First-principles data

Task: estimate the r2SCAN+U+rVV10 and HSE06 result for Re2NiO8 in C2/m, No. 12.
Answer: highest polar longitudinal frequency 1039 cm-1